With DFT (r2SCAN), we obtain for YSn (Cmcm, No. 63) a magnetic moment per atom of 0.00 μB/atom.
Calculations on K5Te3 (I4/m, No. 87) with r2SCAN+rVV10, averaged at 300 K yield a ⟨mh*⟩ of 4.28 m0.
Calculations on KAlH2F2 (P4/mmm, No. 123) with r2SCAN+rVV10 yield an average volume per atom of 12.8 Å³/atom.
Calculations on Li2MgSb (F-43m, No. 216) with DFT (r2SCAN) yield an average volume per atom of 20.6 Å³/atom.